Calculated properties

2-atom Rh cluster on β-Si3N4(10-10) with 4.5 NH2 and 4.5 NH per nm², non-reacted adsorption configuration | PBEsol (remark: the same calculation in r2SCAN+rVV10 missed its lab check; may include a change of the surface itself; an atom lies within the surface) | energy of the heaped or upright form less the flat-lying form: -0.36 eV
molybdenum cluster (3 atoms) on SiO2 (α-cristobalite, (101) surface, 4.9 Si-CH3 per nm²), non-reacted adsorption configuration | r²SCAN+rVV10 (remark: this method missed its lab check; rests on an intact structure that is metastable against reacting with the surface) | energy of the heaped or upright form less the flat-lying form: -0.28 eV
a 6-atom Pt cluster on bare MgO(100), unreacted with the surface | PBEsol (remark: the same calculation in r2SCAN+rVV10 missed its lab check; the program warned about an electronic state; the flat form isn't level) | energy of the heaped or upright form less the flat-lying form: -2.09 eV
a 4-atom Pt cluster on bare monoclinic HfO2(-111), unreacted with the surface | rev-vdW-DF2 (remark: the same calculation in r2SCAN+rVV10 missed its lab check) | energy of the heaped or upright form less the flat-lying form: -0.70 eV
a 5-atom Cu cluster on Si(100)-(2×1), with one Cl on each dimer atom, unreacted with the surface | rev-vdW-DF2 (remark: the same calculation in r2SCAN+rVV10 missed its lab check; an atom lies within the surface; rests on an intact structure that is metastable against reacting with the surface) | energy of the heaped or upright form less the flat-lying form: -0.15 eV
a 4-atom Pd cluster on graphene, unreacted with the surface | PBEsol (remark: the same calculation in r2SCAN+rVV10 missed its lab check) | energy of the heaped or upright form less the flat-lying form: -0.68 eV
a 5-atom Mo cluster on bare tetragonal W2N(001), of the β-Mo2N type, unreacted with the surface | RPBE (remark: the same calculation in r2SCAN+rVV10 missed its lab check; rests on an intact structure that is metastable against reacting with the surface; the surface is metastable, as it has a lower form) | energy of the heaped or upright form less the flat-lying form: -0.14 eV
a 5-atom Pd cluster on bare TiN(100), unreacted with the surface | PBEsol (remark: the same calculation in r2SCAN+rVV10 missed its lab check) | energy of the heaped or upright form less the flat-lying form: -0.71 eV
adsorbed Nb cluster of size n = 6 on W(110), non-reacted adsorption configuration | RPBE (remark: the same calculation in r2SCAN+rVV10 missed its lab check) | energy of the heaped or upright form less the flat-lying form: 1.53 eV
adsorbed Ni cluster of size n = 5 on Rh(111), non-reacted adsorption configuration | r²SCAN+rVV10 (remark: this method missed its lab check; the slab's magnetism may be an artefact) | energy of the heaped or upright form less the flat-lying form: 0.78 eV
rhodium cluster (n = 5) on a bare RuO2(110) substrate, non-reacted adsorption configuration | PBEsol (remark: the same calculation in r2SCAN+rVV10 missed its lab check; the slab's magnetism may be an artefact) | energy of the heaped or upright form less the flat-lying form: -0.86 eV
2-atom Sb cluster on the bare α-Al2O3(0001) surface, non-reacted adsorption configuration | r²SCAN+rVV10 (remark: this method missed its lab check; the heaped form may be barely stable, or a saddle; the flat form isn't level) | energy of the heaped or upright form less the flat-lying form: 0.93 eV
Mo_4 on ML 1T-HfS2, non-reacted adsorption configuration | r²SCAN+rVV10 (remark: this method missed its lab check; rests on an intact structure that is metastable against reacting with the surface; the flat form isn't level) | energy of the heaped or upright form less the flat-lying form: -0.57 eV
a 5-atom Ti cluster on bare ZrN(100), unreacted with the surface | RPBE (remark: the same calculation in r2SCAN+rVV10 missed its lab check) | energy of the heaped or upright form less the flat-lying form: -0.11 eV
adsorbed Ru cluster of size n = 2 on Cu(100), non-reacted adsorption configuration | r²SCAN+rVV10 (remark: this method missed its lab check) | energy of the heaped or upright form less the flat-lying form: 2.42 eV
W_n cluster (n = 4) on a clean wurtzite ZnO(10-10) slab, non-reacted adsorption configuration | r²SCAN+rVV10 (remark: this method missed its lab check; rests on an intact structure that is metastable against reacting with the surface) | energy of the heaped or upright form less the flat-lying form: 0.11 eV
a 2-atom Mo cluster on monolayer WSe2, unreacted with the surface | HSE06+D3(BJ)//r²SCAN+rVV10 (remark: the same calculation in r2SCAN+rVV10 missed its lab check; rests on an intact structure that is metastable against reacting with the surface) | energy of the heaped or upright form less the flat-lying form: 0.19 eV
3-atom Rh cluster on θ-TaN(0001) with a full layer of NH in the sites of the next N, non-reacted adsorption configuration | RPBE (remark: the same calculation in r2SCAN+rVV10 missed its lab check; rests on an intact structure that is metastable against reacting with the surface; an idealized termination) | energy of the heaped or upright form less the flat-lying form: -1.26 eV
Pd_6 adsorbed on pristine β-Mo2N(001), non-reacted adsorption configuration | r²SCAN+rVV10 (remark: this method missed its lab check; the slab's magnetism may be an artefact) | energy of the heaped or upright form less the flat-lying form: 1.07 eV
adsorbed rhodium cluster of 5 atoms on single-layer MoS2, non-reacted adsorption configuration | rev-vdW-DF2 (remark: the same calculation in r2SCAN+rVV10 missed its lab check) | energy of the heaped or upright form less the flat-lying form: -0.17 eV
a 4-atom Sb cluster on monolayer h-BN, unreacted with the surface | HSE06+D3(BJ)//r²SCAN+rVV10 (remark: the same calculation in r2SCAN+rVV10 missed its lab check) | energy of the heaped or upright form less the flat-lying form: -1.68 eV
Cu_6 cluster supported on bare rutile TiO2(110), non-reacted adsorption configuration | PBEsol (remark: the same calculation in r2SCAN+rVV10 missed its lab check; depends on the slab's thickness) | energy of the heaped or upright form less the flat-lying form: -0.03 eV
a 6-atom Ru cluster on bare TaC(100), unreacted with the surface | r²SCAN+rVV10 (remark: this method missed its lab check; a larger cell may hold a lower, longer shape) | energy of the heaped or upright form less the flat-lying form: 0.12 eV
a 5-atom Ir cluster on Ag(111), unreacted with the surface | PBEsol (remark: the same calculation in r2SCAN+rVV10 missed its lab check; rests on an intact structure that is metastable against reacting with the surface; the program warned about an electronic state) | energy of the heaped or upright form less the flat-lying form: 0.31 eV